First-principles data

Within rev-vdW-DF2, InB₃N₃Sb in P3m1 is found to have a ΔEf of -0.4 eV/atom.

VZrS₂Se₂ in P6̄m2 was studied in r²SCAN (remark: doubtful: it includes the strain energy of another functional's geometry), where its ΔEf equals -1.1 eV/atom.

Within LDA, InTlK₂Sb₂ in Cm is found to have a ΔEf of -0.3 eV/atom.

Within PBEsol, AlB₂N₂P in P3m1 is found to have a ΔEf of -0.7 eV/atom.

Within PBEsol, InAgNiMg in P4̄2m is found to have a ΔEf of -0.2 eV/atom.

Ge2SeTe in Cm was studied in MACE-MPA-0 (machine-learned potential) (remark: doubtful: it includes the strain energy of another functional's geometry), where its ΔEf equals -0.1 eV/atom.

Within LDA, Ni₂ZrGe in P6₃/mmc (remark: doubtful: it includes the strain energy of another functional's geometry) is found to have a ΔEf of -0.7 eV/atom.

Within MS-B86bl, Mg3CdGeO6 in R3m (remark: doubtful: it includes the strain energy of another functional's geometry) is found to have a ΔEf of -1.7 eV/atom.

Within HSE06, Ga₂CoTa in Cmcm is found to have a ΔEf of -0.1 eV/atom.

SnGe₂Si₅ in Pmm2 was studied in SCAN+rVV10, where its ΔEf equals 0.1 eV/atom.

Within MACE-MPA-0 (machine-learned potential), Zn₄Cd₆Sr in P6̄m2 is found to have a ΔEf of -0.1 eV/atom.

Within SCAN+rVV10, Mn₃Ge in P6₃/mmc (remark: doubtful: it includes the strain energy of another functional's geometry) is found to have a ΔEf of 0.0 eV/atom.

In₂Ni₁₂VTa in I4/mmm was studied in PBEsol, where its ΔEf equals -0.2 eV/atom.

Within r²SCAN, Ga₅CoZr in P4/mmm is found to have a ΔEf of -0.4 eV/atom.

TiGe₂O₆ in P3̄1m was studied in MACE-MPA-0 (machine-learned potential), where its ΔEf equals -2.2 eV/atom.

Al₂Bi₂Te₃S₃ in Pm was studied in r2SCAN+D3(BJ), where its ΔEf equals -0.5 eV/atom.